r2SCAN+rVV10 gives polar orthorhombic ZrO2 (space group Pca2_1) with 3.12% of the cations replaced by Al and 1.56% of the anions replaced by H (stress-free, one quasi-random Zr31AlO63H cell, uniform polarization reversal with oxygen crossing the cation planes, through Pbcm) a V‡ per cation site of 32.76 Å³ and a calculated band-gap energy (at the transition state) of 4.37 eV.

r2SCAN+rVV10 gives wurtzite GaN with Zn on 25% of the cation sites and Sn on 25% of the cation sites (stress-free, one quasi-random Ga24Zn12Sn12N48 cell, uniform polarization reversal through the layered hexagonal structure) a V‡ per cation site of 24.20 Å³, a c/a ratio at the transition state of 1.407 and a calculated band-gap energy (at the transition state) of 0.25 eV.

r2SCAN+rVV10 predicts that La,Nb-codoped polar orthorhombic ZrO2 (Pca2₁) with 6.25% La and 6.25% Nb on the cation sites ((001) film at -2% biaxial strain, one quasi-random Zr28La2Nb2O64 cell, uniform polarization reversal with the polar and spacer layers swapping roles) has a V‡ per cation site of 33.62 Å³ and a calculated band-gap energy (at the transition state) of 3.55 eV.

r2SCAN+rVV10 predicts that Ge,Sn-codoped polar orthorhombic ZrO2 (Pca2₁) with 6.25% Ge and 6.25% Sn on the cation sites (stress-free, one quasi-random Zr28Ge2Sn2O64 cell, uniform polarization reversal with oxygen crossing the cation planes, through Pbcm) has a V‡ per cation site of 32.67 Å³ and a calculated band-gap energy (at the transition state) of 3.97 eV.

r2SCAN+rVV10 predicts that Ga,P-codoped polar orthorhombic Hf0.5Zr0.5O2 (Pca2₁) with 3.12% Ga and 3.12% P on the cation sites (stress-free, one quasi-random Hf15Zr15GaPO64 cell, uniform polarization reversal with oxygen crossing the cation planes, through Pbcm) has a V‡ per cation site of 32.68 Å³ and a calculated band-gap energy (at the transition state) of 4.15 eV.

r2SCAN+rVV10 gives vacancy-compensated Sc-doped zinc-blende Zn0.67Mg0.33O (Sc on 8.33% and vacancies on 4.17% of cation sites) (stress-free, one quasi-random Zn26Mg16Sc4O48 cell) a cell volume normalised by the number of cation sites of 23.87 Å³.

r2SCAN+rVV10 predicts that Mg/V co-substituted wurtzite AlN with cation-site fractions of 25% Mg and 12.5% V (stress-free, one quasi-random Al30Mg12V6N48 cell, lowest unconstrained path found for polarization reversal in 48 formula units) has a V‡ per cation site of 22.33 Å³, a c/a ratio at the transition state of 1.587 and a calculated band-gap energy (at the transition state) of 0.73 eV.

r2SCAN+rVV10 predicts that the polar orthorhombic Pca21 phase of HfO2 codoped with nitrogen on 1.56% and hydrogen on 1.56% of the anion sites (stress-free, Hf32O62NH cell, uniform polarization reversal with the polar and spacer layers swapping roles) (remark: another path to the same state is lower) has a V‡ per cation site of 35.20 Å³ and a calculated band-gap energy (at the transition state) of 4.28 eV.

r2SCAN+rVV10 gives polar orthorhombic (Pca21) Hf0.5Zr0.5O2 with Y on 6.25% of the cation sites and W on 3.12% of the cation sites (stress-free, one quasi-random Zr15Hf14Y2WO64 cell, lowest unconstrained path found for polarization reversal in 32 formula units) (remark: the saddle is unconfirmed) a V‡ per cation site of 33.89 Å³ and a calculated band-gap energy (at the transition state) of 3.42 eV.

r2SCAN+rVV10 predicts that Be/Ti co-substituted wurtzite GaN with cation-site fractions of 8.33% Be and 8.33% Ti (stress-free, one quasi-random Ga40Be4Ti4N48 cell, lowest unconstrained path found for polarization reversal in 48 formula units) has a V‡ per cation site of 22.69 Å³, a c/a ratio at the transition state of 1.638 and a calculated band-gap energy (at the transition state) of 2.16 eV.

r2SCAN+rVV10 predicts that vacancy-compensated Ca-doped Pca2₁ Hf0.5Zr0.5O2, Ca on 6.25% of cation sites and vacancies on 3.12% of O sites ((111) film at 0% biaxial strain, one quasi-random Hf15Zr15Ca2O62 cell, uniform polarization reversal with the polar and spacer layers swapping roles) has a V‡ per cation site of 33.78 Å³ and a calculated band-gap energy (at the transition state) of 4.17 eV.

r2SCAN+rVV10 predicts that magnesium and germanium co-doped GaN, hexagonal BN-like polymorph with planarity enforced, 16.7% and 16.7% of cation sites respectively (stress-free, one quasi-random Ga32Mg8Ge8N48 cell) has a cell volume normalised by the number of cation sites of 22.12 Å³ and an axial ratio c/a of 1.367.